Computed values

SiO2 [Pna21], (010) surface, 7.1 Å film by HSE06@PBE → electron affinity χ 3.86 eV; vs experiment: SiO2 (amorphous): electron affinity 0.9 eV (300 K, approximate)
tetragonal perovskite RuSrO$_3$ [No. 140], N atom occupying an O lattice site (6-fold site), 4.17% N-doped by LDA → density of states N(E) averaged over approximately E$_F$ ± 0.4 eV 0.617 states/eV per atom, DOS spin polarization near E$_F$ -11.02 %, total magnetic moment per cell 9.463 Bohr magnetons, largest single-site spin moment (m$_{max}$) 1.084 Bohr magnetons
Al$_3$Ga$_4$As$_7$ [No. 8], neutral missing Ga atom (site 3 of 4), periodic cell with 42 atoms by GGA-PBEsol (remark: doubtful) → total magnetic moment per cell 1 Bohr magnetons
(001) SnCdNa$_2$S$_4$ surface [No. 121], thickness t = 6.6 Å by PBE+D3(BJ) → theoretical band gap 0.69 eV
Ni$_4$CuAl$_5$ [No. 12] by r²SCAN → density of states N(E) averaged over approximately E$_F$ ± 0.4 eV 0.372 states/eV per atom
(11$\bar{2}$0) LiNbO3-type TaLiO$_3$ surface, thickness t = 10.4 Å by GGA-PBE → mean NN distance 1.901 Å, vertical distance between the film's topmost and bottommost nuclei 9.815 Å, minimum nearest-neighbour distance 1.797 Å
SbTaS4, sheet by GGA-PBE → highest Γ-point phonon frequency of the simulation cell 338.9 cm⁻¹
FeSb2, (001) film, about 8 Å thick, with Co for the outermost Fe by GGA-PBE → density of states N(E) averaged over approximately E$_F$ ± 0.2 eV 0.948 states/eV per atom, DOS spin polarization near E$_F$ -31.87 %, largest single-site spin moment (m$_{max}$) 1.414 Bohr magnetons
Pb5SnO6 [Pm] by rVV10 → theoretical band gap 0.85 eV
(10$\bar{1}$0) Co$_2$FeSi$_6$ surface [No. 164], thickness t = 13.0 Å by GGA-PBEsol (remark: doubtful) → mean NN distance 2.273 Å, vertical distance between the film's topmost and bottommost nuclei 11.86 Å, minimum nearest-neighbour distance 2.232 Å
(001) tetragonal NbLaO$_4$ surface, thickness t = 11.5 Å by SevenNet-0 (machine-learned potential) → surface energy 0.63 J m⁻²
CuCd$_3$Th$_8$ [No. 89], Au atom occupying a Cd lattice site (site 3 of 3), sublattice concentration 1/6 by r2SCAN+SOC → density of states N(E) averaged over approximately E$_F$ ± 0.4 eV 1.129 states/eV per atom
(001) VTa$_2$C$_3$ surface [No. 71], thickness t = 13.8 Å by r²SCAN → workfunction 3.98 eV
(11$\bar{2}$0) wurtzite BN surface, thickness t = 7.7 Å by r²SCAN → surface energy 2.38 J m⁻²
Pb2SnS2Se [P3m1], neutral S-on-Pb antisite (next to 3 S and 3 Se), 24-atom cell, from the pure elements by PET-OMAD-S (machine-learned potential) → E$_{form}$ 2.12 eV
LaIrSi3 [I4mm], neutral Si vacancy (5-fold site), 25-atom cell by r²SCAN → density of states N(E) averaged over approximately E$_F$ ± 0.4 eV 0.302 states/eV per atom